{"compound": "Cd1 Ge3 Mg2 O6", "space_group": "Cm", "method": "r2SCAN meta-GGA", "average nearest-neighbor distance at the 4-coordinate Ge site [Å]": 2.153}
{"compound": "ordered AlP₀.₇₅As₀.₂₅", "space_group": "Amm2", "system": "+1.2% uniaxial strain along [010]", "method": "r2SCAN meta-GGA", "maximum first-shell bond length around phosphorus [Å]": 2.403, "mean lateral strain ε_lat [%]": -0.299}
{"compound": "Ge4C", "space_group": "C2/m", "method": "PW91", "remark": "doubtful: it includes the strain energy of another functional's geometry", "heat of formation [eV/atom]": 0.39}
{"compound": "Cd1 Te1", "space_group": "I4/mmm", "method": "SCAN", "remark": "doubtful: it includes the strain energy of another functional's geometry", "relative energy (rocksalt phase = 0) [meV/atom]": 2.55}